- amorphous InGaZnO4 (cooled at 270 K/ps), O atom (bonded to 2 In and 1 Ga; to 2 In, 1 Ga and 1 Zn without the defect; 2.10 Å from the defect) at interstitial H (charge +1; as a hydroxyl; nearest metals Zn at 2.5 Å, Ga at 2.6 Å, In at 2.6 Å, Zn at 2.9 Å and In at 3.1 Å): r²SCAN (remark: not checked against measurements; a learned potential made the glass; without the cell's charged background, about 0.2 eV higher per unit of positive charge; with the core hole its sign may differ) initial-state oxygen 1s core-electron binding energy minus its mean value in the film without defects 0.20 eV, initial-state contribution to the O 1s binding energy shift, referenced to the same atom with no defect present -0.24 eV